First-principles data

Formula  Symmetry  Method  Computed band gap [eV]
Zr3InN2  P63/mmc  r²SCAN  0.0